Simulation summary

## La8Ir5Cu in I-4, No. 82
r2SCAN results
nearest neighbours (La–Ir): 2.83 Å
nearest neighbours (La–Cu): 2.97 Å

## ScAlSi2 in I-4m2
r2SCAN results
states at the Fermi level per eV per atom of its element (Sc 3d): 0.46
states at the Fermi level per eV per atom of its element (Al 3p): 0.068
states at the Fermi level per eV per atom of its element (Si 3p): 0.32

## Co3RhPd in Cmcm
r2SCAN results
resistivity times mean free path along worst axis: 15.1 ×10⁻¹⁶ Ω m²
spin polarisation of current: 56 %

## Lu2O2(O2) in C2/m, No. 12
r²SCAN + spin-orbit coupling results
valence spin splitting: 0.00 meV
valence spin splitting coefficient α: 0.00 eV Å
conduction spin splitting: 0.00 meV
conduction spin splitting coefficient α: 0.00 eV Å

## La6Ag5Ga in Immm, No. 71
r2SCAN results
interband ε2 (0.5 eV): 77
interband ε2 (0.75 eV): 38
interband ε2 (1 eV): 25
interband ε2 (1.25 eV): 24
interband ε2 (1.5 eV): 20
interband ε2 (2 eV): 13

## AgRhF4 in P21/c, No. 14
r2SCAN results
theoretical band gap: 0.8 eV

## MgIn2Sn2 in P4/mbm
r2SCAN results
colour CIELAB (L*): 91
colour CIELAB (a*): 0.00
colour CIELAB (b*): -1
colour CIELAB (C*): 1

## Sr2MgBiP in Cmc21
r²SCAN+rVV10 results
volume: 30 Å³ per atom

## Ba3GdScS6 in R-3c
r²SCAN+rVV10 results
electrons per atom (filled shells, Ba 5p): 6.0
band centre from the valence band top (filled shells, Ba 5p): -11.79 eV
electrons per atom (filled shells, Gd 5d): 1.9
electrons per atom (filled shells, Gd 4f): 7.1
band centre from the valence band top (filled shells, Gd 4f): -3.90 eV
electrons per atom (filled shells, Sc 3d): 1.6

## RhPtAl in I4mm, No. 107
r2SCAN results
formation energy: -0.8 eV per atom

## Ta4WSe10 in Cm, No. 8
r²SCAN+rVV10 results
electrons per atom (filled shells, Ta 5d): 3.9
electrons per atom (filled shells, W 5d): 5.0
band centre from the Fermi level (filled shells, W 5d): -2.71 eV
electrons per atom (filled shells, Se 4p): 4.3
band centre from the Fermi level (filled shells, Se 4p): -3.22 eV

## Cs4Mn3InCl12 in Im-3m, No. 229
r²SCAN+U+rVV10 results
quadrupole coupling size (Mn): 15.7 MHz
highest NQR line (Mn): 4.72 MHz
field gradient Vzz (In): 0.00 ×10²¹ V/m²

## RaNiOsO6 in P312
r²SCAN+U results
formation energy: -1.6 eV per atom

## FeNi2Pd6 in Fmmm, No. 69
r2SCAN results
magnetisation: 0.67 T
spin polarisation at Fermi level: -60 %

## CsGa3I8 in C2/m, No. 12
r²SCAN+rVV10 results
mean Bader basin volume (Cs): 42.3 Å³
mean Bader basin volume (Ga): 18.6 Å³
mean Bader basin volume (I): 51.6 Å³

## C13H10BrNO in P-1, No. 2
r²SCAN+rVV10 results
electrons per atom (filled shells, C 2p): 2.8
band centre from the valence band top (filled shells, C 2p): -4.73 eV
electrons per atom (filled shells, H 1s): 0.7
band centre from the valence band top (filled shells, H 1s): -5.89 eV
electrons per atom (filled shells, O 2p): 4.7
band centre from the valence band top (filled shells, O 2p): -3.11 eV